Calculated properties

Crystal; System; Functional; Remark; Result
bare Mo(110); C atom (bonded to H, N and C) of intact adsorbed pyridine, coverage 0.89 per nm²; r2SCAN ΔSCF on r2SCAN+rVV10 geometries; its lab check passed, but had no case like this; C 1s core-electron binding energy (CEBE) from E_F on a scale anchored to one measured line 285.14 eV
clean (0001) surface of ruthenium; "C atom (in CH3; bonded to 3 H, and to 2 Ru of the surface) of the adsorbed product of the step AlMe3 → AlMe2* + Me*, θ = 0.99 nm⁻²"; PBEsol ΔSCF on r2SCAN+rVV10 geometries; "its lab check passed, but had no case like this; the product may have lower forms"; C 1s core-electron binding energy (CEBE) from E_F on a scale anchored to one measured line 284.01 eV
surface-hydroxylated m-HfO2(-111) (2.3 OH_t and 2.3 OH_br per nm²); "C atom (in C3H7Cl2Si; bonded to 3 H and C) of reacted Si(nPr)Cl3 (split into C3H7Cl2Si (on Hf and O) and Cl (on Hf)), θ = 0.76 nm⁻²"; PBEsol ΔSCF on r2SCAN+rVV10 geometries; "its lab check passed, but had no case like this; other products may be lower"; C 1s BE (vs. E_vac of the adsorbate-free surface, one-point calibration to experiment) 289.51 eV
Si(100)-(2×1), with one F on each dimer atom; "C atom (in C5H5N; bonded to H and 2 C; one of 3 alike) of reacted pyridine (inserted into a surface Si-Si bond), coverage 0.85 per nm²"; PBEsol ΔSCF on r2SCAN+rVV10 geometries; other products may be lower; C 1s BE (vs. E_vac of the adsorbate-free surface, one-point calibration to experiment) 290.17 eV